{"formula": "amorphous gallium zinc oxide with an atomic Ga:Zn ratio of 1:2", "case": "O atom (bonded to 1 Ga and 3 Zn; 2.63 Å from the defect) at an O vacancy (charge 0; the missing O was bonded to 1 Ga and 3 Zn; nearest metals Zn at 1.6 Å, Zn at 1.7 Å, Ga at 1.8 Å, Zn at 2.3 Å and Zn at 3.5 Å)", "xc": "HSE06 on r²SCAN geometries", "remark": "such values missed their lab check; a learned potential made the glass", "¹⁷O quadrupole coupling constant (C_Q) [MHz]": 1.79}
{"formula": "second transition state in the aqueous cleavage of the B-O bond of B(OH)F-OSi(OH)3 (a cluster model of borosilicate glass) by water (helped by NH3)", "case": "3 further explicit waters, etchant at 1 mol/L, associative path; at this point: H transfer", "xc": "B3LYP-D4/C-PCM", "B-O bond distance (bond to the leaving group) [Å]": 1.449, "imaginary frequency (absolute value) [cm⁻¹]": 574}
{"formula": "fluorinated monoclinic HfO2(001) surface with 7.6 bridging F atoms per nm²", "case": "C atom (bonded to O and 2 C, and to O of the surface) of intact adsorbed hexafluoroacetylacetone (enol), surface concentration Γ = 0.95 nm⁻²", "xc": "r²SCAN on r²SCAN+rVV10 geometries", "remark": "one of several forms of this termination; the surface is metastable, as it has a lower form; at best metastable, as a reacted form is lower", "C Bader charge (ground state) [e]": 1.05, "q_Bader(C) with the core hole (hole charge included) [e]": -0.02, "number of electrons gained by the adsorbate on core-hole formation from Bader analysis, which overestimates the charge transfer": 0.56}
{"formula": "cleavage of the Sn–O bond in the tin-oxo resist model cluster Sn(CH3)(OH)2-OSn(OH)2CH3 by aqueous HBr", "case": "3 extra explicit H2O, [preassociated etchant] = 1 M, via initial coordination of the entering group to the metal", "xc": "r²SCAN-D4/SMD//B3LYP-D4", "remark": "this method missed its lab check; includes the metal's uptake of water; the metal may hold too few waters; forms with a further bridge, which can be much lower, were left out", "Gibbs free energy of the reactant complex relative to the separated reactants at 25 °C [kJ mol⁻¹]": -45.2, "ΔG‡(TS1) vs. separated reactants (Sn–Br formation, 25 °C) [kJ mol⁻¹]": -36.3, "Gibbs free energy change ΔG on going from the separated reactants to the second TS (Sn–O scission) at 25 °C [kJ mol⁻¹]": -43.9, "Gibbs free energy change from the separated reactants to the product complex at 25 °C [kJ mol⁻¹]": -53.4}